According to PBEsol+D3, LiCa2AsO [P4/mmm] has a formation energy of -2.0 eV/atom. According to r²SCAN+SOC, AgAu2Al [P63/mmc] has a formation energy of -0.2 eV/atom. According to LDA, Sn2SrCs2Se2S2 [C2/m] (remark: doubtful: it includes the strain energy of another functional's geometry) has a formation energy of -1.1 eV/atom. According to vdW-DF3-opt1, CaMgTl2I6 [Pm] has a formation energy of -1.4 eV/atom. According to r²SCAN, SnRbH2 [C2] has a formation energy of -0.1 eV/atom. According to r²SCAN+SOC, ordered La2GaAl2Sn0.5Ge0.5 [Imm2] has a formation energy of -0.7 eV/atom. When CoSi2 (Fm-3m) is measured, the formation enthalpy is -24.6 kcal/mol (298 K). According to LDA, CoSi2 [I4/mcm] has a formation energy of -0.5 eV/atom. At the r²SCAN level, InSrBa [F-43m] shows a formation energy of -0.3 eV/atom. According to GGA-PBEsol, SnRu2Ba [R-3m] has a formation energy of 0.1 eV/atom. At the HSE level, Ag2CsFrTe2 [P-3m1] shows a formation energy of -0.8 eV/atom. According to SG4, In2Ag2MgBa [P-3m1] has a formation energy of -0.3 eV/atom. At the WC level, Cu2InGaTe4 [I-4] (remark: doubtful: it includes the strain energy of another functional's geometry) shows a formation energy of -0.2 eV/atom. At the vdW-DF2 level, ordered CoNiAs0.5P0.5 [Imma] shows a formation energy of -0.2 eV/atom. At the PET-MAD-S 1.6 (machine-learned potential) level, TiPtCu4 [F-43m] shows a formation energy of -0.3 eV/atom. At the GGA-PBEsol level, La6BiS12 [R-3] shows a formation energy of -1.7 eV/atom. At the BEEF-vdW level, AgEuSeF [P4/nmm] shows a formation energy of -2.0 eV/atom.